First-principles data

Calculations on the reaction CH2CHCHC* → CHCHCHC* + H* on Al/Ni-terminated NiAl(110) with rev-vdW-DF2 yield a stretched C-H bond length in the TS geometry (bond breaking) of 1.63 angstrom, a magnitude of the TS imaginary frequency with the slab atoms held fixed of 805 cm-1, a q_Bader(ads) at the TS of -2.13 e and a ZPVE correction to the forward barrier height of -0.16 eV.
Calculations on a single Ru adatom on bare C54-TiSi2(001) with rev-vdW-DF2 (remark: the same calculation in r2SCAN+rVV10 missed its lab check on metal adatoms; the adatom is metastable, as it's lower once it enters or rearranges the surface; the thin slab distorts; the surface is metastable, as it has a lower form) yield an adsorption energy relative to the free atom (negative = bound) of -6.751 eV.
Calculations on an isolated neutral Cd–Lu atom pair (lowest potential curve found, separated-atom asymptote set to zero) with scalar-relativistic PBE0 (remark: not checked against measurements) yield a pair potential V(r) at r = 0.9 Å of 397.1 eV, a pair potential V(r) at r = 1 Å of 246.1 eV, a pair potential V(r) at r = 1.1 Å of 157.4 eV, a pair potential V(r) at r = 1.2 Å of 103.1 eV, a pair potential V(r) at r = 1.3 Å of 68.46 eV and a pair potential V(r) at r = 1.4 Å of 45.98 eV.
With PBE0-D3(BJ)//ωB97X-D3(BJ), we obtain for the gas-phase dissociative electron attachment e⁻ + GaClBr → GaBr⁻ + Cl (remark: not checked against measurements) a thermodynamic threshold (T = 0 K) of 1.78 eV.
With PBE0-D3(BJ), we obtain for gaseous VCl3(OtBu) a permanent dipole moment of 4.30 D, an energy of the highest-lying occupied molecular orbital of -7.38 eV, a calculated HOMO-LUMO energy gap of 3.60 eV, a ZPE of 341.6 kJ/mol, a molar entropy under standard conditions of pressure, 298 K of 487 J/(mol K) and an ω of the strongest IR band (harmonic) of 1007 cm-1.
Calculations on bis(ethylcyclopentadienyl)ruthenium adsorbed on a full inhibitor layer of butanoic acid (bound by nPrCOOH + OH* → C4H7O2* + H2O; 3.4 per nm²) on a-SiO2 with a surface OH coverage of 4.1 per nm² (1.45 nm² slab cell, gas phase at 10 Pa) with transition-state theory on optB88-vdW//r²SCAN+rVV10 (remark: not checked against measurements; one patch of a glass that a learned potential made; the slab has a lower form; with estimated vibrations) yield a log10(equilibrium coverage) of the molecularly adsorbed species at 250 °C, as a fraction of sites and with reactions neglected of -4.0.
With HSE06 on r²SCAN geometries, we obtain for an O atom (bonded to 4 Zn at 1.91 to 2.11 Å) in amorphous In-Ga-Zn oxide (In:Ga:Zn = 1:1:2) (defect-free, quenched sample 1) (remark: such values missed their lab check; a learned potential made the glass) an electric quadrupole coupling constant C_Q of the O-17 nucleus of 2.28 MHz.
With PBEsol on rescaled r²SCAN geometries, we obtain for a free-standing 0.78 nm thick (001) film of WSi2 in I4/mmm (6 atomic layers, both faces Si-terminated and cut 1.29 Å above the next W layer, 300 K, current along [110]) (remark: not checked against measurements) a G_ball/W of 6.67 G₀/nm, a ballistic conductance per unit cross-sectional area of 0.663 ×10¹⁵ S/m², a (G_bal/A)/(G_bal/A)_bulk of 4.82 and a bulk-normalized conductivity (CRTA, same τ as bulk) of 3.01.